Computed values

ωB97M-V//r2SCAN+rVV10 predicts that the reaction [C4H7O2]* + HfCp(NMe2)3 → NMe2* + [C4H7O2]Hf(C5H5)(NMe2)2 (HfCp(NMe2)3 = (cyclopentadienyl)tris(dimethylamido)hafnium) at a full inhibitor layer of butanoic acid (bound by nPrCOOH + NH2* → C4H7O2* + NH3; 4.3 per nm²) on amorphous Si3N4 with surface densities of 4.3 NH2 and 4.3 NH per nm² (cell footprint 1.16 nm²) (remark: not checked against measurements; from a constrained structure, not a true saddle; its edge-sharing tetrahedra may be unusually reactive; one patch of a glass that a learned potential made; the slab has a lower form) has an E_TS − E(separated reactants) of 5.46 eV and a reaction barrier from the adsorbed state of 6.48 eV.
rev-vdW-DF2 gives the Ge_Al defect 4.2 Å beneath the Al/Ni-terminated (110) surface of NiAl a perpendicular height of germanium measured from the outermost atoms of the clean surface of -4.17 Å, an off-site displacement of Ge of 0.01 Å, a nearest Ge–Ni separation of 2.46 Å, a nearest Ge–Al separation of 2.90 Å, a Bader charge on Ge of -0.06 e and a Δr_max (host atoms) of 0.04 Å.
PBEsol (partly with r2SCAN force constants) + T-matrix and Boltzmann transport gives lithium on the magnesium site (Li_{Mg}) in rocksalt magnesia (defects of charge -1 at 1 × 10²⁰ cm⁻³, no scattering by free electrons or holes) (remark: the same calculation in r2SCAN missed its lab check on dopants that give free carriers; the defect's scattering is probably a little low) a κ_L (300 K, defect IFC perturbation only) of 47.2 W/(m·K).
r²SCAN predicts that an O atom (bonded to 3 In; 3.43 Å from the defect) at interstitial H (charge +1; as a hydroxyl; nearest metals Zn at 2.4 Å, In at 2.4 Å, In at 2.7 Å, In at 2.8 Å and In at 3.0 Å) in In-Ga-Zn oxide (amorphous, 4:2:3 metal atomic ratio) (remark: not checked against measurements; a learned potential made the glass; without the cell's charged background, about 0.2 eV higher per unit of positive charge; with the core hole its sign may differ) has an initial-state O 1s core-level binding energy shift relative to the O average in the defect-free film of -0.28 eV and an O 1s binding energy shift in the initial-state approximation, relative to the same atom without the defect of 0.11 eV.
HSE06 on r2SCAN geometries gives a Ga atom (neighbours O at 1.91, 1.92, 1.94, 1.99, 2.11 and 2.26 Å; nearest metal Ga at 3.08 Å; 4.85 Å from the defect) at an O vacancy (charge +1; the missing O was bonded to 1 In, 2 Ga and 1 Zn; nearest metals Ga at 1.7 Å, Zn at 2.0 Å, Ga at 2.3 Å, In at 2.4 Å and Ga at 3.5 Å) in In-Ga-Zn oxide (amorphous, 1:4:1 metal atomic ratio) (remark: a learned potential made the glass; this form is never the stable one in HSE06) a s contribution to the local spin moment in the PAW sphere of 0.002 electrons, a p-electron spin moment of the atom within its PAW sphere of 0.001 electrons and a d-orbital spin population in the atom's PAW sphere of 0.001 electrons.
rev-vdW-DF2 predicts that C2H4* on Si-terminated Mo5Si3(110) (remark: this method missed its lab check on binding energies) has a harmonic Gibbs free energy of adsorption at 10 Pa and 200 °C of -0.20 eV, a harmonic Gibbs free energy of adsorption at 10 Pa and 300 °C of 0.04 eV and a harmonic Gibbs free energy of adsorption at 10 Pa and 400 °C of 0.29 eV.
LAK on r2SCAN geometries predicts that an In atom (bonded to 5 O; 3.00 Å from the defect) at interstitial H (charge -1; as a hydroxyl; nearest metals In at 2.5 Å, Zn at 2.6 Å, Ga at 2.6 Å, In at 2.6 Å and In at 3.0 Å) in In-Ga-Zn oxide (amorphous, 2:1:1 metal atomic ratio) (remark: such values missed their lab check, which had only other elements; a learned potential made the glass; it may ionize in a larger cell; metals trap two of the electrons, and in HSE06 such forms are almost never as stable as charge +1; includes a lasting rearrangement of the glass) has an indium-115 quadrupolar coupling C_Q of -145 MHz.
ωB97M-V/SMD//B3LYP-D4 with 12 explicit outer waters plus a DLPNO-CCSD(T) correction found without them gives the electrode reaction [SbCl(OH)5]⁻ + 2 H⁺ + 2 e⁻ = [SbCl(OH)3]⁻ + 2 H2O in water (remark: the method's mean absolute error on like measurements is 0.09 V) a standard reduction potential vs. SHE of 0.55 V.
RPBE on r2SCAN+rVV10 geometries predicts that a (001)-oriented SrRuO3/P4mm-BaTiO3/SrRuO3 heterostructure with SrO-terminated electrodes under short-circuit boundary conditions (17-cation-layer film, TiO2 termination, biaxial epitaxial strain of -2.2%, SrRuO3 (cubic perovskite) strained to the film lattice, abrupt monodomain model) (remark: the same calculation in HSE06 missed its lab check; sensitive to spin; a band edge is near the Fermi level in r2SCAN+rVV10, so carriers may spill into the film) has an electron Schottky barrier height with polarization pointing away from the interface of 1.13 eV, an E_C − E_F at the interface that the polarisation points towards of -0.03 eV, a hole barrier height for polarization directed away from the interface of 0.81 eV and a Φ_p (P pointing toward the interface) of 1.98 eV.
PBEsol predicts that O atoms dispersed at random in the lattice interstices of NbSi2 (niobium disilicide) (P6_222, No. 180) (N_defects/N_sites = 3.2/100) has a typical O–O nearest-neighbor distance of 4.39 Å, a typical distance d(O–Nb) to the closest Nb atom of 2.31 Å, a typical distance d(O–Si) to the closest Si atom of 1.69 Å, a typical Nb–Nb nearest-neighbor distance of 3.24 Å, a typical distance d(Nb–Si) to the closest Si atom of 2.61 Å and a typical Si–Si nearest-neighbor distance of 2.56 Å.
transition-state theory on rev-vdW-DF2//r2SCAN+rVV10 gives the reaction MoO2Cl2 → MoO2Cl* + Cl* at a full inhibitor layer of chlorotrimethylsilane (bound by SiMe3Cl → SiC3H9* + Cl*; 2.0 per nm²), less one molecule per cell, on bare Mo(110) (1.54 nm² cell, gas at 10 Pa) (remark: not checked against measurements; an upper limit; with estimated vibrations) a log10 of the reactive sticking probability at 400 °C of 0.0.
transition-state theory on r2SCAN+rVV10 gives the reaction O-[C3H9Si]* + MoO2Cl2 → O-MoOCl2(O[C3H9Si])* at a full inhibitor layer of (diethylamino)trimethylsilane (bound by SiMe3(NEt2) + H* → SiC3H9* + C4H11N; 2.8 per nm²) on amorphous SiO2 with 4.1 OH/nm² (surface cell area 1.45 nm², p = 10 Pa) (remark: not checked against measurements; one patch of a glass that a learned potential made; the product can fall back, so it assumes a further step that takes 1 s; the slab has a lower form; with estimated vibrations) a log₁₀ of the net reaction rate per surface site (s⁻¹) at 250 °C, side reactions ignored of -12.0, a log₁₀ of the net reaction rate per surface site (s⁻¹) at 400 °C, side reactions ignored of -12.6 and a log₁₀ of the net reaction rate per surface site (s⁻¹) at 550 °C, side reactions ignored of -12.9.
harmonic transition-state theory on optB88-vdW//rev-vdW-DF2 gives CH3CH2CH2C* → CH3CH2CHC* + H* on Pt(111) (remark: the same calculation in rev-vdW-DF2 missed its lab check on barriers) a log10(k_f/s⁻¹) at 200 °C of 3.4, a log10(k_f/s⁻¹) at 300 °C of 5.1, a log10(k_f/s⁻¹) at 400 °C of 6.3 and a log10 of the reverse rate coefficient in s⁻¹ per surface site at 300 °C, for unit coverages of the reacting species of 6.2.
HSE06 on r2SCAN geometries predicts that a Zn atom (bonded to 4 O; 2.57 Å from the defect) at an O vacancy holding two H (charge +2; as one H on metal and a hydroxyl; the missing O was bonded to 1 In and 3 Zn; nearest metals Zn at 1.9 Å, In at 1.9 Å, Zn at 2.0 Å, Zn at 3.1 Å and Zn at 3.2 Å) in InGaZnO4 (amorphous, low density, 4.75 g/cm³) (remark: such values missed their lab check; a learned potential made the glass) has a ⁶⁷Zn quadrupolar coupling constant C_Q of 20.9 MHz.
HSE06 predicts that 1T-ZrS2 (monolayer, free-standing), defect: Cl adatom (remark: such sites, shapes and spins missed their lab check) has a Δz of Cl above the outermost atomic plane (q = 0) of 1.67 Å, a Bader charge on Cl (q = 0) of -0.38 e, a μ_spin, net, at charge -1 of 0.0 μ_B, a nearest-neighbor distance of the Cl atom (to Zr) in the -1 charge state of 2.43 Å, a Δz of Cl above the outermost atomic plane (q = -1) of 1.82 Å and a Bader charge on Cl (q = -1) of -0.61 e.
r2SCAN+rVV10 on rescaled rev-vdW-DF2 geometries gives O in-diffusion at Al/Rh-terminated RhAl(110) (O coverage 5.3 nm⁻² (4 per cell), least strongly bound atom, lowest-energy subsurface site at depth ≤ 2.15 Å → lowest-energy site at depth 2.15–4.3 Å, others stay on the surface) (remark: not checked against measurements) an overall activation barrier E_a (not ZPE-corrected) of 1.72 eV.
ωB97M-V//ωB97X-D3(BJ) gives gaseous Ru(PH3) (name: (phosphine)ruthenium) (remark: a species has a lower, rearranged form) a lowest-energy spin multiplicity of 3.
B2GP-PLYP-D3(BJ)//ωB97X-D3(BJ) gives gaseous FeH(CO)3 (name: tricarbonylhydridoiron) (remark: not checked against measurements; the double hybrid and the other functionals disagree; a ground state's spin is unsure; spin-contaminated) an adiabatic electron affinity of 0.75 eV.
r2SCAN with HSE06 band edges gives Pd on Zr's site in monoclinic ZrO2 (P21/c) (remark: a charge may not be stable; such peaks were too low in GaN) an E_em (radiative e⁻ capture, initial charge -1) of 0.85 eV.
RPBE on r2SCAN geometries gives dissolved Ge in MoSi2 (I4/mmm) (rich limits set by the pure elements or spontaneous vacancies, ignoring other compounds) (remark: not checked against measurements; may not be converged with the cell's size; a lower, disordered structure isn't counted; this route is in doubt) a Mo-rich equilibrium activation enthalpy of interstitial diffusion, with its most stable site as the zero of energy of 6.58 eV and a Si-rich equilibrium activation enthalpy of interstitial diffusion, with its most stable site as the zero of energy of 5.89 eV.
r2SCAN ΔSCF on HSE06 geometries gives a Hf atom (bonded to 7 O at 2.09 to 2.21 Å and 1 H at 2.46 Å; bonded to the added H; 4.0 Å into the orthorhombic Hf0.5Zr0.5O2 from the interface) at interstitial H (charge -1; 3.4 Å into the orthorhombic Hf0.5Zr0.5O2 from the interface) in a stack of orthorhombic Hf0.5Zr0.5O2(100) on amorphous SiO2 (remark: atoms' shifts narrowly missed their lab check; one small model of the interface; the alloy is an ordered stand-in; the frozen core made Hf's shifts 21% too large in test molecules) a ΔBE (Hf 4f, same atom, with defect minus without) of -0.22 eV.
PBEsol ΔSCF on r2SCAN+rVV10 geometries gives a surface O atom (bonded to 3 Al; 2.8 Å below the surface's top heavy atom; O-Al 1.74 to 1.84 Å; one of 3 alike) of amorphous Al2O3 with 7.2 OH groups/nm² (remark: one small patch, and a learned potential made the glass; the surface is metastable, as it has a lower form) an E_B(O 1s) (E_vac = 0, calibrated to one experimental line) of 536.01 eV and an O 1s binding energy shift relative to the substrate peak of -0.03 eV.
optB88-vdW//rev-vdW-DF2 gives the reaction Ir(EtCp)(cod)* → Ir(EtCp)* + cod* on Ir(211) (cod: 1,5-cyclooctadiene) (remark: the same calculation in rev-vdW-DF2 missed its lab check; the barrier may be far too high, as the path may not begin at the reactant's lowest pose; the saddle is mainly another motion than the bond's breaking) an intrinsic activation energy of the surface step, from the adsorbed reactant of 3.49 eV and an E_TS − E(gas-phase reactant) of -0.67 eV.
PBE0-D3(BJ)/SMD//B3LYP-D4 with 12 explicit outer waters predicts that the aqueous half-reaction [Cu(NH3)3(H2O)2]²⁺ + e⁻ ⇌ [Cu(NH3)3(H2O)]⁺ + H2O (remark: the method's mean absolute error on like measurements is 0.19 V) has a standard reduction potential vs. SHE of -0.05 V.